Calculated properties

formula & symmetry & case & theory & remark & result \\
\hline
Li2PtAl & F-43m & - & DFT-LDA & - & density of states within about 0.2 eV of the Fermi level 0.339 states/eV per atom; mean Fermi velocity 8.637 10⁵ m/s; shear modulus (Hill average) 43.38 GPa; Young's modulus (Hill average) 113.5 GPa; elastic constant C11 125.5 GPa; elastic constant C12 85.56 GPa \\
SrAg2S2 & P-3m1 & - & PET-OMAD-S (machine-learned potential) & - & shear modulus (Hill average) 24.60 GPa; Young's modulus (Hill average) 65.32 GPa; elastic constant C11 103.7 GPa; elastic constant C12 48.57 GPa; elastic constant C13 43.28 GPa; elastic constant C33 93.00 GPa \\
Au3AsSe4 & P-43m & - & MACE-MPA-0 (machine-learned potential) & - & volume 26.8 Å³ per atom \\
BeZn3SeTe3 & Amm2 & - & DFT (PBEsol) & without LO-TO splitting & top optical phonon 471 cm⁻¹ \\
Pd4AuCuSn2 & Pmmm & -3% biaxial strain in the (001) plane & SOGGA11 & - & volume 16.4 Å³ per atom \\
VNiSi & Pnma & - & hybrid DFT (HSE06) & - & theoretical band gap 0.00 eV \\
Mg3Nb2O8 & C2/m & - & TASK & doubtful & hole mass (harmonic mean over directions) 3.231 m_e \\
CoNi2In3 & P4/mmm & - & LAK & - & net moment 0.27 μB per atom \\
BaGe3Te4 & Pm & -0.75% biaxial strain in the (100) plane & TASK & - & theoretical smallest direct gap 1.062 eV \\
K2VBr6 & Fm-3m & spins alternating (111) planes & mBEEF & doubtful: it includes the strain energy of another functional's geometry & energy relative to the ferromagnetic start -75.67 meV per V atom \\
HfSn3S6Se2 & P3m1 & +3% biaxial strain in the (10-10) plane & r2SCAN+D3(BJ) & - & energy relative to the unstrained cell 9.894 meV/atom; mean in-plane stress, positive in tension 2.136 GPa \\
Cs2NaTa3O9 & P-3m1 & - & DFT (PBEsol) & doubtful & hole mass (harmonic mean over directions) 1.451 m_e \\